{"compound": "vacuum-separated Hf0.5Zr0.5O2 (-111) slab containing 2 cation layers and constructed from the monoclinic structure (space group P21/c)", "system": "alternating planes of hafnium and zirconium, uptake of 4 H2O per 44 Å² cell on each face", "method": "HSE06 on r2SCAN+rVV10 geometries", "remark": "this method missed its lab check; some molecules are loosely bound and turn easily; sensitive to the arrangement of H; the k-mesh can miss a band edge", "depth of the bulk valence band maximum below the average of the two surface vacuum levels [eV]": 6.15}
{"compound": "Pca2_1 HfO2 (010) slab in vacuum (4 cation layers)", "system": "unpassivated film, lattice optimized in the film plane, pre-relaxation areas, c is the polar axis", "method": "one-shot HSE06 on r2SCAN+rVV10 orbitals and geometries", "remark": "not checked against measurements; the k-mesh can miss a band edge", "ionisation energy (mean of both faces) [eV]": 8.27, "mean electron affinity of the two faces [eV]": 2.82, "theoretical energy band gap (counting any surface states) [eV]": 5.5}
{"compound": "a free-standing (101) film of 5 cation layers cut from tetragonal (P42/nmc) ZrO2", "system": "indexed on a 3.6 × 3.6 × 5.2 Å cell, with 6 H2O taken up on each face per 45 Å² cell", "method": "one-shot HSE06 on r2SCAN+rVV10 orbitals and geometries", "remark": "not checked against measurements; some molecules are loosely bound and turn easily; sensitive to the arrangement of H; the k-mesh can miss a band edge", "ionisation energy (mean of both faces) [eV]": 6.58, "mean electron affinity of the two faces [eV]": 0.74, "theoretical energy band gap (counting any surface states) [eV]": 5.8}